Calculated properties

| Crystal | Space group | Case | Theory | Remark | d_min(Ti–Ti) [angstrom] | Shortest Ti–Al distance [angstrom] | Shortest Ti–Ir distance [angstrom] | d_min(Al–Al) [angstrom] | Shortest Al–Ir distance [angstrom] | d_min(Ir–Ir) [angstrom] |
|---|---|---|---|---|---|---|---|---|---|---|
| IrAl | No. 221 | randomly distributed substitutional Ti on Al sites, Al-site fraction 12%, overall site fraction 6.1/100 | PBEsol | a cell changed shape, which a film might not allow | 2.94 | 2.87 | 2.57 | 2.88 | 2.56 | 2.90 |